Crystal	Space group	Theory	C13 [GPa]	C33 [GPa]	C44 [GPa]	Poisson's ratio (Voigt–Reuss–Hill average)	Polycrystalline P-wave velocity [km s⁻¹]	Polycrystalline shear wave velocity [km s⁻¹]
YInN2	R-3m	DFT (LDA)	104.4	316.5	73.04	0.289	6.461	3.521